NaAlSe2 (#160) was studied in r²SCAN0, where its calculated min. direct gap equals 4.041 eV. Within GLLB-SC, Ba4AsSe2F (P2/m) is found to have a calculated min. direct gap of 2.149 eV. Within DD-RSH-CAM, NaAgSe (#67) (in the NaAgS lattice) is found to have a calculated min. direct gap of 3.838 eV. Within LDA, BeCuAgGeS4 (#82) is found to have a calculated min. direct gap of 0.376 eV. Within HSE06, Mg2CdZn2S5 (#160) is found to have a calculated min. direct gap of 3.051 eV and a direction-averaged hole mass m_h (harmonic mean) of 0.639 m₀. W3S5Te (#8) was studied in DD-PBE0, where its calculated min. direct gap equals 1.502 eV. fluorite-type SrCl2 (Fm-3m) was studied in WC, where its calculated min. direct gap equals 5.435 eV. When SrCl2 (Fm-3m) is measured, the band gap is 7.5 eV. AgIrS2 (#164) (in the NaIrS2 lattice) was studied in HSE06, where its calculated min. direct gap equals 1.625 eV.